crystal & space group & case & functional & remark & result \\
\hline
monoclinic hafnium(IV) oxide & - & Hf self-interstitial (Hf$_\text{i}$), charge 0, atom: O with 4 Hf at 2.10 to 2.19 Å, 2.1 Å from the defect & PBEsol ΔSCF on r2SCAN geometries & such values missed their lab check & core-level O 1s binding-energy shift (relative to the same site in the perfect crystal) 0.49 eV; core-level O 1s binding-energy shift (relative to the mean over O's sites in the perfect crystal) 0.25 eV \\
indium gallium oxide (amorphous, 3 In per 1 Ga) & - & O atom (neighbours Ga at 1.84 Å (which has 4 O), In at 2.11 Å (5 O), In at 2.21 Å (6 O); 2.57 Å from the defect) at an O vacancy (charge 0; the missing O was bonded to 2 In and 2 Ga; nearest metals Ga at 1.8 Å, In at 1.9 Å, Ga at 2.2 Å, In at 2.7 Å and Ga at 3.3 Å) & HSE06 ΔSCF on r2SCAN geometries & not checked against measurements; a learned potential made the glass; it may ionize in a larger cell & core-level O 1s binding-energy shift (relative to its element's mean in the defect-free film) 0.10 eV \\
amorphous 1:2:1 indium-gallium-zinc oxide & - & O atom (neighbours In at 2.05 Å (which has 5 O), In at 2.09 Å (6 O), Zn at 2.10 Å (4 O), In at 2.56 Å (5 O); 2.44 Å from the defect) at interstitial H (charge -1; as H on metal; nearest metals Zn at 1.7 Å, In at 2.0 Å, In at 2.6 Å, Zn at 3.0 Å and Ga at 3.1 Å) & HSE06 ΔSCF on r2SCAN geometries & not checked against measurements; a learned potential made the glass; usually not the lowest form at this charge; without the cell's charged background, about 0.2 eV higher per unit of positive charge & core-level O 1s binding-energy shift (relative to its element's mean in the defect-free film) -0.86 eV \\
amorphous In-Ga-Zn oxide (In:Ga:Zn = 2:1:3) & - & O atom (neighbours Zn at 2.01 Å (which has 4 O), In at 2.19 Å (6 O), In at 2.21 Å (6 O), In at 2.23 Å (6 O)), defect-free, quenched sample 1 & HSE06 ΔSCF on r2SCAN geometries & not checked against measurements; a learned potential made the glass & core-level O 1s binding-energy shift (relative to its element's mean in the defect-free film) -0.13 eV \\
rutile GeO2 & P42/mnm & W on Ge's site, charge +2, atom: O with 1 W at 1.90 Å and 2 Ge at 1.95 to 1.98 Å, 1.9 Å from the defect & r2SCAN ΔSCF & such values missed their lab check & core-level O 1s binding-energy shift (relative to the perfect crystal) 1.05 eV; initial-state part of the O 1s shift (relative to the perfect crystal) 1.50 eV; final-state (screening) part of the O 1s shift (relative to the perfect crystal) -0.45 eV \\
low-density a-InGaZnO$_4$ model with ρ = 4.75 g·cm⁻³ & - & O atom (of a hydroxyl; neighbours Zn at 2.08 Å (which has 4 O), Zn at 2.13 Å (4 O), In at 2.17 Å (5 O); H at 0.971 Å; 0.97 Å from the defect) at interstitial H (charge -1; as a hydroxyl; nearest metals Zn at 2.5 Å, In at 2.6 Å, Zn at 2.6 Å, In at 3.0 Å and Zn at 3.0 Å) & LAK ΔSCF on r2SCAN geometries & a learned potential made the glass; it may ionize in a larger cell; metals trap two of the electrons, and in HSE06 such forms are almost never as stable as charge +1; without the cell's charged background, about 0.2 eV higher per unit of positive charge & core-level O 1s binding-energy shift (relative to its element's mean in the defect-free film) 1.76 eV \\
amorphous SiO2 on amorphous InGaZnO4 (model 2) & - & O atom (bonded to 1 Ga at 1.96 Å, 2 Zn at 1.98 to 2.12 Å and 1 In at 2.09 Å; 2.9 Å from the defect's centre; 2.8 Å into the amorphous InGaZnO4 from the interface) at an O vacancy with added 2 F (charge 0; 2.0 Å into the amorphous InGaZnO4 from the interface) in a stack & PBEsol ΔSCF on HSE06 geometries & atoms' shifts narrowly missed their lab check; one small model of the interface & core-level O 1s binding-energy shift (relative to the mean line inside the amorphous InGaZnO4 without the defect) -0.34 eV; initial-state part of the O 1s shift (relative to the mean line inside the amorphous InGaZnO4 without the defect) -0.37 eV; final-state (screening) part of the O 1s shift (relative to the mean line inside the amorphous InGaZnO4 without the defect) 0.03 eV \\
amorphous 2:1:2 indium-gallium-zinc oxide & - & O atom (of those within 4 Å) whose 1s level changes most at an O vacancy (charge +2) & r2SCAN ΔSCF & not checked against measurements; a learned potential made the glass; without the cell's charged background, about 0.2 eV higher per unit of positive charge; some sites include a lasting rearrangement of the glass & core-level O 1s binding-energy shift (relative to its element's mean in the defect-free film, mean over 16 sites) 0.25 eV; core-level O 1s binding-energy shift (relative to its element's mean in the defect-free film, lowest of 16 sites) -0.72 eV; core-level O 1s binding-energy shift (relative to its element's mean in the defect-free film, highest of 16 sites) 0.86 eV \\
SiO$_2$ on (001)-oriented Si$_{0.75}$Ge$_{0.25}$ strained to match the silicon lattice & - & O atom (bonded to 2 Si at 1.57 to 1.74 Å with an angle of 152°; 3.2 Å from the defect's centre; 2.2 Å into the amorphous SiO2 from the interface) at interstitial H (charge -1; 4.3 Å into the amorphous SiO2 from the interface) in a stack & HSE06 ΔSCF & atoms' shifts narrowly missed their lab check; one small model of the interface; the alloy is an ordered stand-in & core-level O 1s binding-energy shift (relative to the same atom without the defect) -2.22 eV \\
a-Al$_2$O$_3$/a-InGaZn$_4$O$_7$ stack & - & O atom (bonded to 1 H at 0.97 Å and 3 Al at 1.98 to 2.10 Å; bonded to the added H; 1.7 Å into the amorphous Al2O3 from the interface) at an O vacancy with added 2 H (charge +4; 0.1 Å into the amorphous InGaZn4O7 from the interface) in a stack & HSE06 ΔSCF & atoms' shifts narrowly missed their lab check; one small model of the interface; includes a wider rearrangement of the stack; the passivant doesn't stay bonded at the defect & core-level O 1s binding-energy shift (relative to the same atom without the defect) 4.00 eV \\
Al2O3 on cation-terminated In0.5Ga0.5As(001) & - & O atom (bonded to 3 Al at 1.80 to 1.96 Å; 2.7 Å from the defect's centre; 2.6 Å into the amorphous Al2O3 from the interface) at an O vacancy (charge +2; 3.3 Å into the amorphous Al2O3 from the interface) in a stack & PBEsol ΔSCF on HSE06 geometries & atoms' shifts narrowly missed their lab check; one small model of the interface; the alloy is an ordered stand-in & core-level O 1s binding-energy shift (relative to the mean line inside the amorphous Al2O3 without the defect) 0.13 eV; initial-state part of the O 1s shift (relative to the mean line inside the amorphous Al2O3 without the defect) 0.63 eV; final-state (screening) part of the O 1s shift (relative to the mean line inside the amorphous Al2O3 without the defect) -0.50 eV \\
monoclinic HfO$_2$(001) slab supported on non-crystalline SiO$_2$ & - & O atom (bonded to 1 Si at 1.63 Å and 1 Hf at 1.99 Å with an angle of 103°; 2.2 Å from the defect's centre; 0.5 Å into the amorphous SiO2 from the interface) at interstitial H (charge -1; 1.3 Å into the amorphous SiO2 from the interface) in a stack & HSE06 ΔSCF & atoms' shifts narrowly missed their lab check; one small model of the interface; not converged with the cell's size & core-level O 1s binding-energy shift (relative to the same atom without the defect) -3.17 eV \\
amorphous 4:2:3 indium-gallium-zinc oxide & - & O atom (neighbours Zn at 1.99 Å (which has 4 O), In at 2.07 Å (4 O), In at 2.10 Å (6 O), Zn at 2.47 Å (4 O); 2.62 Å from the defect) at interstitial H (charge -1; as H on metal; nearest metals Zn at 1.7 Å, In at 2.0 Å, Zn at 2.4 Å, Ga at 3.2 Å and In at 3.2 Å) & HSE06 ΔSCF on r2SCAN geometries & not checked against measurements; a learned potential made the glass; usually not the lowest form at this charge; without the cell's charged background, about 0.2 eV higher per unit of positive charge & core-level O 1s binding-energy shift (relative to its element's mean in the defect-free film) -0.45 eV \\
clean (110) surface of tantalum & - & O atom (bonded to H and C, and to 2 Ta of the surface) of intact adsorbed MeOH, adsorbed at an areal density of 0.81/nm² & PBEsol ΔSCF on r2SCAN+rVV10 geometries & not checked against measurements; at best metastable, as a reacted form is lower & core-level O 1s binding-energy shift (relative to O bonded to H and C in gaseous MeOH, after adding the adsorbate-free surface's work function) -0.43 eV \\
amorphous 1:1:2 indium-gallium-zinc oxide & - & O atom (neighbours Ga at 1.84 Å (which has 4 O), Ga at 1.85 Å (3 O), In at 2.13 Å (6 O); 2.73 Å from the defect) at an O vacancy holding one H (charge +1; as H on metal; the missing O was bonded to 2 Ga and 1 Zn; nearest metals Ga at 1.8 Å, Ga at 2.1 Å, Ga at 3.2 Å, Zn at 3.4 Å and Zn at 3.4 Å) & LAK ΔSCF on r2SCAN geometries & not checked against measurements; a learned potential made the glass; includes a lasting rearrangement of the glass; without the cell's charged background, about 0.2 eV higher per unit of positive charge & core-level O 1s binding-energy shift (relative to its element's mean in the defect-free film) 0.45 eV \\
overlayer of Al$_2$O$_3$ on (001)-oriented InAs terminated by indium atoms & - & O atom (bonded to 4 Al at 1.76 to 2.21 Å; 3.1 Å into the amorphous Al2O3 from the interface) in a stack & r2SCAN ΔSCF on HSE06 geometries & atoms' shifts narrowly missed their lab check; one small model of the interface & core-level O 1s binding-energy shift (relative to the mean line inside the amorphous Al2O3) 0.54 eV \\
a-Al$_2$O$_3$/a-InGa$_3$Zn$_2$O$_8$ stack & - & O atom (bonded to 2 Al at 1.70 to 1.81 Å with an angle of 156°; 4.7 Å from the defect's centre; 3.7 Å into the amorphous Al2O3 from the interface) at an O vacancy (charge 0; 5.2 Å into the amorphous Al2O3 from the interface) in a stack & r2SCAN ΔSCF on HSE06 geometries & atoms' shifts narrowly missed their lab check; one small model of the interface; includes this model's interface dipole & core-level O 1s binding-energy shift (relative to the mean line inside the amorphous InGa3Zn2O8 without the defect) -1.26 eV \\
o-phase Hf$_{0.5}$Zr$_{0.5}$O$_2$ MIM stack (TiN(111) electrodes, O excess of 5.6 atoms nm⁻²) & - & added O atom (bonded to 6 Ti at 2.12 to 2.25 Å; 1.1 Å into the electrode from the electrode's outer plane that the polarization points towards) at O on N's site (1.1 Å into the electrode from the electrode's outer plane that the polarization points towards) in a stack & r2SCAN ΔSCF & atoms' shifts narrowly missed their lab check; one small model of the interface; the oxide has a head-to-head domain wall; the shift's zero is unsure by a few tenths of an eV; includes this model's interface dipole & core-level O 1s binding-energy shift (relative to the mean line 3 to 5.5 Å from the metal in the orthorhombic Hf0.5Zr0.5O2 without the defect) 0.25 eV \\
amorphous In-Ga-Zn oxide (In:Ga:Zn = 1:1:4) & - & O atom (of a hydroxyl; neighbours Zn at 2.02 Å (which has 4 O), Zn at 2.09 Å (4 O), In at 2.27 Å (5 O); H at 0.982 Å; 0.98 Å from the defect) at an O vacancy holding two H (charge +2; as one H on metal and a hydroxyl; the missing O was bonded to 1 In and 3 Zn; nearest metals Zn at 1.9 Å, Zn at 2.0 Å, Zn at 2.4 Å, In at 2.6 Å and Ga at 3.1 Å) & LAK ΔSCF on r2SCAN geometries & a learned potential made the glass; without the cell's charged background, about 0.2 eV higher per unit of positive charge & core-level O 1s binding-energy shift (relative to its element's mean in the defect-free film) 1.60 eV \\
amorphous 1:3:2 indium-gallium-zinc oxide & - & O atom (neighbours Ga at 1.85 Å (which has 4 O), Ga at 1.88 Å (4 O), In at 2.12 Å (5 O); 3.12 Å from the defect) at an O vacancy (charge +2; the missing O was bonded to 1 In and 2 Ga; nearest metals Ga at 2.2 Å, In at 2.6 Å, Ga at 3.0 Å, Zn at 3.4 Å and In at 3.5 Å) & HSE06 ΔSCF on r2SCAN geometries & not checked against measurements; a learned potential made the glass; includes a lasting rearrangement of the glass; without the cell's charged background, about 0.2 eV higher per unit of positive charge & core-level O 1s binding-energy shift (relative to its element's mean in the defect-free film) 0.31 eV \\
monoclinic ZrO2(010) between TiN(001) electrodes with 5.5 more O per nm² & - & O atom (bonded to 1 H at 1.02 Å, 1 Ti at 2.02 Å and 1 Zr at 2.06 Å; bonded to the added H; 2.0 Å into the monoclinic ZrO2(010) from the electrode's outer plane) at H on O's site (2.0 Å into the monoclinic ZrO2(010) from the electrode's outer plane) in a stack & PBEsol ΔSCF on r2SCAN geometries & atoms' shifts narrowly missed their lab check; one small model of the interface; includes a wider rearrangement of the stack; atoms move off their sites; the shift's zero is unsure by a few tenths of an eV & core-level O 1s binding-energy shift (relative to the mean line 3 to 5.5 Å from the metal in the monoclinic ZrO2(010) without the defect) 0.36 eV; initial-state part of the O 1s shift (relative to the mean line 3 to 5.5 Å from the metal in the monoclinic ZrO2(010) without the defect) 0.27 eV; final-state (screening) part of the O 1s shift (relative to the mean line 3 to 5.5 Å from the metal in the monoclinic ZrO2(010) without the defect) 0.09 eV \\
amorphous In-Ga-Zn oxide (In:Ga:Zn = 3:1:2) & - & O atom (neighbours Ga at 1.84 Å (which has 4 O), Zn at 1.95 Å (4 O), Ga at 1.96 Å (5 O); 2.96 Å from the defect) at an O vacancy (charge 0; the missing O was bonded to 1 In, 1 Ga and 2 Zn; nearest metals In at 1.4 Å, Zn at 1.8 Å, Zn at 2.6 Å, Ga at 3.0 Å and Ga at 3.6 Å) & r2SCAN ΔSCF & not checked against measurements; a learned potential made the glass & core-level O 1s binding-energy shift (relative to its element's mean in the defect-free film) 0.25 eV \\
diamond cubic elemental silicon & Fd$\bar{3}$m & H at an interstitial site next to O at an interstitial site (H$_\text{i}$–O$_\text{i}$), charge -1, atom: O with 2 Si at 1.60 to 1.68 Å, part of the defect & HSE06 ΔSCF on r2SCAN geometries & such values missed their lab check; one k-point can split like atoms by about 0.3 eV & core-level O 1s binding-energy shift (relative to interstitial O at charge 0) -1.01 eV \\
bare C54-phase TiSi$_2$(001) & - & O atom (bonded to C, and to Ti of the surface) of intact adsorbed hexafluoroacetylacetone (enol), adsorbed at an areal density of 0.64/nm² & PBEsol ΔSCF on r2SCAN+rVV10 geometries & not checked against measurements; the thin slab distorts; the surface is metastable, as it has a lower form & core-level O 1s binding-energy shift (relative to O bonded to C in gaseous Hhfac, after adding the adsorbate-free surface's work function) -3.29 eV \\
cubic Sc2O3 & Ia-3 & interstitial H, charge -1, atom: O with 4 Sc at 2.03 to 2.14 Å, 2.3 Å from the defect & HSE06 ΔSCF on r2SCAN geometries & such values missed their lab check & core-level O 1s binding-energy shift (relative to the perfect crystal) -0.37 eV \\
SiO$_2$ on a 4H-SiC(11$\bar{2}$0) substrate & - & O atom (bonded to 1 C at 1.37 Å and 1 Si at 1.66 Å with an angle of 114°; bonded to the added C; 2.8 Å into the amorphous SiO2 from the interface) at interstitial C (charge +2; 3.9 Å into the amorphous SiO2 from the interface) in a stack & r2SCAN ΔSCF on HSE06 geometries & atoms' shifts narrowly missed their lab check; one small model of the interface; includes a wider rearrangement of the stack; not converged with the cell's size & core-level O 1s binding-energy shift (relative to the same atom without the defect) 0.74 eV \\
a-ZrO$_2$/a-Al$_2$O$_3$ stack & - & O atom (bonded to 2 Al at 1.69 to 1.73 Å with an angle of 153°; 5.3 Å into the amorphous Al2O3 from the interface) in a stack & PBEsol ΔSCF on HSE06 geometries & atoms' shifts narrowly missed their lab check; one small model of the interface; includes this model's interface dipole & core-level O 1s binding-energy shift (relative to the mean line inside the amorphous ZrO2) -0.12 eV; initial-state part of the O 1s shift (relative to the mean line inside the amorphous ZrO2) -1.21 eV; final-state (screening) part of the O 1s shift (relative to the mean line inside the amorphous ZrO2) 1.09 eV \\
film of HfO$_2$ on nitrided-SiO$_2$/Si(001) & - & O atom (bonded to 2 Hf at 1.93 to 1.94 Å with an angle of 128°; 5.1 Å into the amorphous HfO2 from the SiO2/HfO2 interface nearest the channel's upper face) in a stack & HSE06 ΔSCF & atoms' shifts narrowly missed their lab check; one small model of the interface; includes this model's interface dipole & core-level O 1s binding-energy shift (relative to the mean line inside the amorphous SiO2 on the channel's upper face) -1.88 eV \\
amorphous 10:1:1 indium-gallium-zinc oxide & - & O atom (neighbours In at 2.11 Å (which has 6 O), In at 2.13 Å (4 O), In at 2.18 Å (6 O), In at 2.26 Å (5 O); 2.7 Å from the defect) at an O vacancy holding two H (charge 0; as two H on metals; the missing O was bonded to 4 In; nearest metals In at 2.1 Å, In at 2.2 Å, In at 2.3 Å, In at 2.3 Å and In at 3.4 Å) & LAK ΔSCF on r2SCAN geometries & not checked against measurements; a learned potential made the glass & core-level O 1s binding-energy shift (relative to its element's mean in the defect-free film) 0.11 eV \\
amorphous Ga-Zn oxide (Ga:Zn = 5:1) & - & O atom (neighbours Ga at 1.81 Å (which has 4 O), Ga at 1.84 Å (4 O), Zn at 2.12 Å (5 O); 2.68 Å from the defect) at an O vacancy holding one H (charge +1; as H on metal; the missing O was bonded to 3 Ga; nearest metals Ga at 2.0 Å, Ga at 2.4 Å, Ga at 2.5 Å, Ga at 3.1 Å and Zn at 3.5 Å) & r2SCAN ΔSCF & not checked against measurements; a learned potential made the glass; without the cell's charged background, about 0.2 eV higher per unit of positive charge & core-level O 1s binding-energy shift (relative to its element's mean in the defect-free film) -0.18 eV \\
amorphous Ga2O3 & - & O atom (neighbours Ga at 1.84 Å (which has 4 O), Ga at 1.87 Å (4 O), Ga at 2.08 Å (5 O); 3.33 Å from the defect) at an O vacancy (charge +2; the missing O was bonded to 3 Ga; nearest metals Ga at 2.2 Å, Ga at 2.3 Å, Ga at 2.7 Å, Ga at 3.3 Å and Ga at 3.8 Å) & HSE06 ΔSCF on r2SCAN geometries & not checked against measurements; a learned potential made the glass; without the cell's charged background, about 0.2 eV higher per unit of positive charge & core-level O 1s binding-energy shift (relative to its element's mean in the defect-free film) 0.23 eV \\
bare NiSi(010), in the setting Pnma, whose b is the shortest axis & - & O atom (in OH; bonded to H, and to Si of the surface) of reacted CF3COOH (split into OH (on Si) and C2F3O (on Ni and Si)), coverage 0.89 per nm² & PBEsol ΔSCF on r2SCAN+rVV10 geometries & not checked against measurements; the thin slab distorts; the surface is metastable, as it has a lower form; other products may be lower & core-level O 1s binding-energy shift (relative to O bonded to H and C in gaseous CF3COOH, after adding the adsorbate-free surface's work function) -5.27 eV \\